Simulation summary

Compound, Space group, System, Functional, Remark, Formation energy E_f [eV]
Ba2LaFeO6, Fm-3m, "neutral O self-interstitial (O_i), 30-atom supercell, elemental reference states", vdW-DF-cx, not the ground state; doubtful: it includes the strain energy of another functional's geometry, 0.51
MgPd14In, P4/mmm, "neutral In-on-Pd antisite (In_Pd) (site 4 of 5), 32-atom supercell, elemental reference states", hybrid DFT (HSE06), doubtful: it includes the strain energy of another functional's geometry, -1.03
ordered Mg2Sn0.5Si0.5O4, C2/m, "neutral Si self-interstitial (Si_i), 28-atom supercell, elemental reference states", MACE-MPA-0+D3(BJ) (machine-learned potential), -, 3.48
CaLaN4, C2, "neutral La-on-Ca antisite, 24-atom cell, from the pure elements", DFT (PBEsol), -, -1.17
WPt6Ag, P4/mmm, "neutral W vacancy (V_W), 32-atom supercell, elemental reference states", hybrid DFT (HSE06), doubtful: it includes the strain energy of another functional's geometry, 2.35
MoO2Cl2, Cc, "neutral Mo interstitial, 30-atom cell, from the pure elements", hybrid DFT (HSE06), doubtful: it includes the strain energy of another functional's geometry, -0.13
Na2Li2ZrO4, C2/m, "neutral Li self-interstitial (Li_i), 27-atom supercell, elemental reference states", WC, doubtful: it includes the strain energy of another functional's geometry, 1.55
TiAlTa2C4, P2/m, "neutral Ti-on-Al antisite (Ti_Al), 32-atom supercell, elemental reference states", DFT (PBEsol), doubtful, -2.83